Q: What does HISS give for O-vacancy defect near the interface of an amorphous HfO₂ film on amorphous SiO₂ (model #2) (5.3 Å into the amorphous SiO2 from interface 1, total charge 0, reaction: Si-Si + H2O → Si-OH + H-Si) (remark: one path at one site in one model; not checked against measurements)?
A: The forward barrier is 1.14 eV, the reverse barrier is 3.01 eV and the reaction energy (final less initial state) is -1.87 eV.

Task: estimate the rev-vdW-DF2 result for SiH3Cl adsorbed on Si-terminated CoSi2(111) precovered with 9.9 Cl per nm² (1.12 nm² cell) (remark: this method missed its lab check on clean surfaces; the surface itself rearranges; the layer has a lower arrangement that the search missed; may include a further rebuilding of the surface).
Answer: adsorption energy (negative if bound) -0.25 eV and change in adsorption energy from the clean surface (positive if weaker) 0.04 eV

Q: What does DD-PBE0 give for an O vacancy in amorphous In-Ga-Sn-Zn oxide (In:Ga:Sn:Zn = 2:1:1:2) (mean over sites, Fermi level at the conduction band minimum, against ½O2) (remark: a learned potential made the glass; not checked against measurements; some of its traps are shallow in r2SCAN, and may ionise in a larger cell)?
A: The formation energy (charge 0) is 3.51 eV.

Q: What does rev-vdW-DF2 give for an ordered monolayer of the carboxylic acid C19H38O2 (R-COOH → RCOO* + ½ H2, R = octadecyl) on bare NiAl(110) (3.46 molecules per nm², 2 per cell)?
A: The number of gauche bonds in the tails is 0 per cell, the mean number of bonds to the surface is 2 per molecule and the mean bond length from the molecule's O to the surface's Al is 1.90 Å.

Task: estimate the r²SCAN ΔSCF on r²SCAN+rVV10 geometries result for a surface W atom (bonded to 10 W, and to O and C of the adsorbate; level with the adsorbate-free surface's top heavy atom; one of 2 alike) beside intact adsorbed CoCp(CO)2 on clean W(110) (adsorption density 0.88 nm⁻²) (remark: its lab check passed, but had no case like this; at best metastable, as a reacted form is lower).
Answer: core-level W 4f7/2 binding energy (from the Fermi level, calibrated to one measured line) 31.47 eV, core-level W 4f7/2 binding-energy shift (relative to the substrate's own line) 0.08 eV, initial-state part of the W 4f7/2 shift (relative to the substrate's own line) 0.19 eV and final-state (screening) part of the W 4f7/2 shift (relative to the substrate's own line) -0.11 eV

Q: What does r²SCAN on HSE06 geometries give for a complex of Zr-site Ge and the O self-interstitial in monoclinic zirconium dioxide (charge +1, spin 1/2, about C1 symmetry, nucleus: O with 1 O at 1.32 Å and 2 Zr at 2.21 to 2.84 Å, part of the defect and with the most spin) (remark: in a test radical the isotropic part was over 25% off the all-electron value)?
A: The isotropic ¹⁷O hyperfine coupling a is -55.8 MHz and the axial ¹⁷O hyperfine coupling b (A∥ = a + 2b) is -76.5 MHz.

Q: What does harmonic transition-state theory on r²SCAN+rVV10//rev-vdW-DF2 give for the reaction Ti(N(CH3)2)2Cl2* → Ti(N(CH3)2)2Cl* + Cl* on Si-terminated C54-TiSi2(111) precovered with 17.6 Ti per nm² (1.36 nm² cell) (remark: the same calculation in rev-vdW-DF2 missed its lab check on clean surfaces' barriers; the program warned about an electronic state; may be too fast, as any rise to the separated fragments isn't counted)?
A: The log10 of the reaction probability per collision from the gas (300 °C) is 0.0.

Task: estimate the optB88-vdW//rev-vdW-DF2 result for the reaction Al(N(CH3)2)(acac)* → Al(N(CH3)2)* + acac* on Al/Cu-terminated η2-CuAl(001) (axes b < c < a) (acac: acetylacetonate) (remark: the same calculation in rev-vdW-DF2 missed its lab check).
Answer: activation barrier from the adsorbed reactant 1.67 eV

Task: estimate the RPBE ΔSCF on r²SCAN+rVV10 geometries result for a C atom (bonded to 3 H and N; C-N 1.44 Å) of intact adsorbed Al(NMe2)3 on clean Ir(111) (adsorption density 0.98 nm⁻²) (remark: not checked against measurements).
Answer: core-level C 1s binding-energy shift (relative to C bonded to 3 H and N in gaseous Al(NMe2)3, after adding the adsorbate-free surface's work function) -0.90 eV

Task: estimate the rev-vdW-DF2//r²SCAN+rVV10 result for the reaction Br(g) → Br(surface) on InP(110) + 2.7 Br/nm² (adsorbed on the bare surface) (surface area of 1.47 nm² per cell) (remark: r2SCAN+rVV10 missed its lab check on metals; a rebuilt layer, which a real surface needn't reach).
Answer: mean reaction energy (from zero up to this coverage) -2.89 eV

Q: What does rev-vdW-DF2 give for the band of the rock of CH3 bonded to Si (mixed with the antisymmetric Si-C stretch of CH3 bonded to Si; the 2nd highest in wavenumber of 3 such; 2 modes per cell) at the reacting site after the step Hf-O-H* + SiMe3(NMe2) → Hf-O-SiMe3* + HNMe2 (earlier: HfCl4 binds at O-H and loses Cl as HCl, then H2O replaces the grafted group's Cl with OH, releasing HCl (three times)) on α-cristobalite SiO2(101) with 4.9 single silanols per nm² (1.6 nm² cell) (remark: such values missed their lab check in r2SCAN+rVV10; another conformer than in r2SCAN+rVV10; the product may have lower forms)?
A: The harmonic wavenumber (intensity-weighted mean) is 745 cm-1.

Task: estimate the DFT-r2SCAN result for a complex of Ga-site Al and Li at an interstitial site in monoclinic gallium(III) oxide (charge +1, on the Ga site with 6 O at 1.94 to 2.07 Å, atom: Al with 6 O at 1.87 to 1.99 Å, part of the defect).
Answer: Bader charge of Al (ground state) 2.53 e